First-principles data

| Formula | Symmetry | System | Theory | Remark | Result |
|---|---|---|---|---|---|
| non-crystalline Ga-Zn oxide of metal composition Ga:Zn = 5:1 | - | O atom (bonded to 3 Ga; 3.68 Å from the defect) at interstitial H (charge -1; as a hydroxyl; nearest metals Ga at 2.4 Å, Ga at 2.6 Å, Ga at 2.6 Å, Ga at 2.8 Å and Zn at 2.8 Å) | r2SCAN | not checked against measurements; a learned potential made the glass; it may ionize in a larger cell; metals trap two of the electrons, and in HSE06 such forms are almost never as stable as charge +1; includes a lasting rearrangement of the glass; without the cell's charged background, about 0.2 eV higher per unit of positive charge; with the core hole its sign may differ | initial-state O 1s binding-energy shift (relative to its element's mean in the defect-free film) 0.38 eV; initial-state O 1s binding-energy shift (relative to the same atom without the defect) 0.14 eV |
| additional antimony atom in the amorphous Si₂N₂O matrix | - | energetically preferred site of each cell, arithmetic mean over cells | r2SCAN+rVV10 on r2SCAN geometries | not checked against measurements; a learned potential made the glass; the guest binds to a flaw of the glass in some cells; inside a band | transition level above valence band (+3/+2) -0.07 eV |
| second transition state for hydrolysis of the Ge–O bond in the GeO₂ cluster model Ge(OGeH₃)(OH)₂-OGeH₃ in water | - | 3 further explicit waters, in pure water, associative path; at this point: 2 H transfers | B3LYP-D4/C-PCM | - | Ge-O distance (bond to the leaving group) 1.858 Å; magnitude of the imaginary frequency 651 cm-1 |
| NiAl | Pm3̄m | cobalt on a nickel site at an antiphase domain boundary lying on (112), displacement vector 1/2[111̄] | r2SCAN | - | Bader charge of Co (on the site nearest the fault plane) -1.25 e; distance from Co to its nearest atom (on the site nearest the fault plane) 2.463 Å; Bader charge of Co (far from the fault) -1.98 e; distance from Co to its nearest atom (far from the fault) 2.48 Å; relaxation volume (far from the fault) 0.1 Å³ |
| reaction Ni(EtCp)* → Ni* + (EtCp)* on Ni-terminated δ-Ni2Si(100) (axes b < a < c) | - | - | RPBE//rev-vdW-DF2 | - | activation barrier from the adsorbed reactant 0.75 eV |
| gas-phase dissociative ionization e⁻ + AsMe2(iPr) → AsMe2 + iPr⁺ + 2 e⁻ | - | - | CCSD(T)//ωB97X-D3(BJ) | not checked against measurements | thermochemical threshold energy at 0 K 10.01 eV |
| Cl-covered Ru(0001) (1.0 Cl atoms per nm² on the terrace) | - | etch step *Ru + *Cl → RuCl(g) (the Ru is an adatom, and takes Cl from the terrace), surface unit cell of 1.01 nm² | RPBE//r2SCAN+rVV10 | not checked against measurements; the open-shell product is less sure | overall barrier (largest rise from any state to a later one, desorption included) 4.42 eV |
| Ce-doped polar orthorhombic Hf₀.₅Zr₀.₅O₂ (Pca2₁) with Ce on 6.25% of cation sites | - | Hf₁₅Zr₁₅Ce₂O₆₄ SQS (one configuration), (001) film, in-plane strain -1% biaxial, single domain, long axis labelled 1, polarization axis labelled 3 with its sense taken from the fluorite parent | LDA | not checked against measurements | piezoelectric constant d33,f of a clamped film (along its normal) -3.62 pm/V |
| 5-layer stack of GaS in AbbA CaaC AbbA CaaC AbbA stacking | - | atomic planes listed from the bottom, A/B/C for anions and a/b/c for cations | HSE06 on r2SCAN+rVV10 geometries | not checked against measurements | valence band maximum relative to the vacuum above (at Γ) -6.226 eV; share of the valence band maximum on layer 1 from the bottom 8 %; share of the valence band maximum on layer 2 from the bottom 25 %; share of the valence band maximum on layer 3 from the bottom 34 %; share of the valence band maximum on layer 4 from the bottom 25 %; share of the valence band maximum on layer 5 from the bottom 8 % |
| interstitial C in a bcc Mo Σ27 (1 4̄ 1)/(1̄1 4̄ 5) asymmetric GB with 35.4° misorientation | - | site no. 57 of 67 in order of increasing energy from a machine-learning potential, 0.79 solutes per nm² | PBEsol + Landauer transport | the same calculation in r2SCAN missed its lab check on pure metals' clean boundaries | specific resistance added to the clean boundary's 0.033 fΩ m²; specific resistance 0.941 fΩ m²; mean electron reflection probability (incident from the (1 -4 1) grain) 54.6 %; mean electron reflection probability (incident from the (-11 -4 5) grain) 53.9 %; Landauer conductance per area 0.5763 ×10¹⁵ S/m² |
| gas-phase dissociative ionization e⁻ + ZnEt(tBu) → ZnEt + tBu⁺ + 2 e⁻ | - | - | B2GP-PLYP-D3(BJ)//ωB97X-D3(BJ) | not checked against measurements | thermochemical threshold energy at 0 K 9.18 eV |
| gas-phase dissociative electron attachment e⁻ + SnMe(OH)2 → SnMe(OH) + OH⁻ | - | - | CCSD(T)//ωB97X-D3(BJ) | not checked against measurements | thermochemical threshold energy at 0 K 0.63 eV |
| low-density non-crystalline InGaZnO₄ (mass density 5.53 g/cm³) | - | Zn atom (bonded to 4 O at 1.88 to 2.03 Å), melt-quench model no. 2, without defects | r2SCAN | such values missed their lab check; a learned potential made the glass | quadrupole coupling C_Q of ⁶⁷Zn -25.4 MHz; field-gradient asymmetry η 0.33 |
| one Co atom on free-standing monolayer h-BN with a 21.8° tilt boundary of pentagons and heptagons, with N-N bonds | - | - | r2SCAN+rVV10 | not checked against measurements; the highest hop lies on one face, not in the crossing | barrier to pass through the sheet from where it lands (from above) 1.28 eV; barrier to pass through the sheet from where it lands (from below) 2.11 eV |
| substitutional Pt at a site 3.1 Å below the W(100) surface | - | - | rev-vdW-DF2 | this method missed its lab check on pure metals | substitution energy (Pt taken from solid Pt, W returned to solid W) 1.04 eV; segregation energy (from the like site 4.6 Å deep, negative if this site is favored) 0.30 eV |
| clean GaAs(001) with the c(4×4)β reconstruction | - | reaction Ga(CH3)3(g) → Ga(CH3)2* + CH3* (dissociative adsorption) at the two atoms of one dimer (bare As and bare As), middle dimer of the dimer group, 1.28 nm² slab cell | transition-state theory on rev-vdW-DF2//r2SCAN+rVV10 | r2SCAN+rVV10 missed its lab check on barriers | log10 of the rate of crossing the barrier in s⁻¹ (from the gas at 1 Torr, per free site, 400 °C) -7.0; log10 of the rate of crossing the barrier in s⁻¹ (from the gas at 1 Torr, per free site, 550 °C) -5.6; log10 of the rate of crossing the barrier in s⁻¹ (from the gas at 1 Torr, per free site, 700 °C) -4.7; log10 of the rate constant of crossing the barrier in s⁻¹ (from the adsorbed state, 400 °C) 2.1; log10 of the rate constant of crossing the barrier in s⁻¹ (from the adsorbed state, 550 °C) 3.9; log10 of the rate constant of crossing the barrier in s⁻¹ (from the adsorbed state, 700 °C) 5.2 |
| dissociation of adsorbed CCHCHO into adsorbed CCHCO and H on Cu(111) | - | - | optB88-vdW//rev-vdW-DF2 | the same calculation in rev-vdW-DF2 missed its lab check | activation barrier from the adsorbed reactant 1.25 eV |
| gas-phase dissociative ionization e⁻ + AlMe2Br → AlMe2 + Br⁺ + 2 e⁻ | - | - | ωB97M-V//ωB97X-D3(BJ) | not checked against measurements | thermochemical threshold energy at 0 K 16.30 eV |
| perovskite polymorph of SrHfO₃ | - | Pnma phase, (001) film biaxially strained by +1% | r2SCAN+rVV10 | not checked against measurements | mean bond length of Sr 2.707 Å; shortest bond of Sr 2.529 Å; effective coordination number of Sr 8.3; largest displacement of Sr from its ideal site 0.14 Å; mean bond length of Hf 2.085 Å; shortest bond of Hf 2.069 Å |
| Si₀.₅Ge₀.₅(100) 2×1 with a single F bonded to each dimer atom | - | etch step (*Ge)2GeF2 → the surface without it + GeF2(g) (GeF2 leaving; once the site has reacted with 1 F2), surface unit cell of 1.22 nm² | HSE06-D3(BJ)//r2SCAN+rVV10 | not checked against measurements; one random arrangement of the alloy | reaction energy (to the adsorbed products, before desorption) 1.41 eV |
| CuAu-I GaAlAs₂ | - | Ti at an interstitial site, ordered alloy | DD-RSH-CAM | a lower state may be missing; a less sure level; less sure for a partly filled d or f shell; this method missed its lab check | transition level above valence band (+2/+1) 0.85 eV; transition level below conduction band (+2/+1) 1.18 eV; transition level above valence band (+1/0) 1.96 eV; transition level below conduction band (+1/0) 0.07 eV |
| Si₄₄N₆₂H₂₆ model of a-SiN:H with 20% hydrogen content | - | one NH3 molecule, most favorable site in one cell, center to nearest glass atom 2.24 Å before insertion, shortest contact after insertion 1.83 Å for N–Si, no thermal motion | r2SCAN+rVV10 | the glass is a bond-switching model; bonds of the glass change; for the intact gas, which may also react with the glass | harmonic wavenumber of the guest with the glass held still (7th highest mode) 800 cm-1; harmonic wavenumber of the guest with the glass held still (8th highest mode) 760 cm-1; harmonic wavenumber of the guest with the glass held still (9th highest mode) 600 cm-1; harmonic wavenumber of the guest with the glass held still (10th highest mode) 290 cm-1; harmonic wavenumber of the guest with the glass held still (11th highest mode) 250 cm-1; harmonic wavenumber of the guest with the glass held still (12th highest mode) 190 cm-1 |
| Ge(001)–Al₂O₃ interface | - | mean line of the regular Al atoms inside the amorphous Al2O3 in a stack | r2SCAN ΔSCF on HSE06 geometries | one small model of the interface | core-level Al 2p binding energy (from the valence band maximum of Ge, calibrated to one measured line) 74.43 eV |
| the reactant complex of the gas-phase oxidative addition RhCl3 + HI → RhHCl3I | - | singlet | PBE0-D3(BJ)//ωB97X-D3(BJ) | not checked against measurements; a ground state's spin is unsure | enthalpy at 298 K relative to the separated reactants -56.5 kJ/mol |
| mono-H-terminated Si(111), one H per top-layer Si | - | etch step (*Si)SiI3 + H(g) → *Si• + SiHI3(g) (H• breaking the last Si-Si back bond), surface unit cell of 1.15 nm² | HSE06-D3(BJ)//r2SCAN+rVV10 | this method missed its lab check on barriers; no saddle was found; semilocal DFT tends to lower or remove radicals' barriers; the barrier from the intact adsorbed state is unknown | overall barrier (largest rise from any state to a later one, desorption included) 0.72 eV |
| cubic diamond (C) | - | interstitial C, charge +1, spin 1/2, about D2 symmetry, nucleus: C with 4 C at 1.52 to 1.55 Å, 2.45 Å from the atom with the most spin, mean of 4 alike | PBEsol on HSE06 geometries | - | isotropic ¹³C hyperfine coupling a 5.83 MHz; axial ¹³C hyperfine coupling b (A∥ = a + 2b) 0.72 MHz; net spin on the atom (in its Voronoi cell) 0.002 electrons |
| an isolated pair of neutral Cs and Ta atoms | - | lowest electronic state found, relative to the separate atoms | scalar-relativistic Hartree-Fock | not checked against measurements | interaction energy (0.9 Å apart) 503.5 eV; interaction energy (1 Å apart) 327.5 eV; interaction energy (1.1 Å apart) 217.3 eV |
| densified amorphous SiO2 | - | one H2 molecule, at one cell's bottleneck, in a ring of 8 Si and 8 O atoms, centred 1.92 Å from the nearest atom of the undisturbed glass, closest contact H to O 2.18 Å | r2SCAN+rVV10 | the glass is a bond-switching model | length of the hop over the barrier 2.7 Å; largest net move of an atom of the glass in the hop over the barrier 0.4 Å; barrier of that single hop from its shallower side (at coarser settings) 0.08 eV; barrier of that single hop from its deeper side (at coarser settings) 0.36 eV |
| O-deficient, Ca-doped monoclinic Hf₀.₅Zr₀.₅O₂ (P21/c), 3.12% of cation sites holding Ca and 1.56% of O sites empty for charge neutrality | - | 0% biaxial strain relative to the polar phase's (001) plane, lowest-energy orientation for this phase, one Zr₁₆Hf₁₅CaO₆₃ SQS cell | r2SCAN | not checked against measurements | mean static permittivity (at fixed strain) 18.8; static permittivity normal to the film (at fixed strain, with its long axis along the film's normal and its twofold axis in the film's plane) 15.9; mean optical permittivity 4.66; lowest principal static permittivity (at fixed strain) 15.5; middle principal static permittivity (at fixed strain) 20.3; highest principal static permittivity (at fixed strain) 20.5 |
| In₂O₃ in the amorphous state | - | O atom (neighbours In at 2.18 Å (which has 7 O), In at 2.18 Å (6 O), In at 2.26 Å (5 O), In at 2.28 Å (6 O)), undefected host, quenched structure no. 2, broadening width 1 eV, energies corrected to reproduce the experimental peak in ZnO | r2SCAN with a full core hole | not checked against measurements; a learned potential made the glass | peak cross-section of the O K-edge absorption (1st of 2 peaks) 1.09 Mb; peak cross-section of the O K-edge absorption (2nd of 2 peaks) 0.96 Mb |
| dissociation of adsorbed CH₃CH(CH)NC(CH₃)NCH(CH₃)CH₃ into adsorbed CH₃CH(CH)NC(CH₃)NCH(CH₂)CH₃ and H on Co(0001) | - | - | RPBE//rev-vdW-DF2 | - | activation barrier from the adsorbed reactant 0.95 eV |
| clean (111) facet of Cu₂O | - | ordered monolayer of the phosphonic acid C18H39O3P (R-PO(OH)2 → RPO3H* + H*, R = octadecyl, H* on a surface anion) | BEEF-vdW on rev-vdW-DF2 geometries | not checked against measurements; a non-stoichiometric surface may be more stable; a small difference, which magnifies errors; at one density or more, not every molecule is bonded to the surface; at one density or more, protons moved, so the layer isn't quite the equation's product; at one density or more, includes a rearrangement of the surface | reaction energy per added molecule (on going from 3.23 to 4.84 per nm², negative if favourable) -1.5 eV |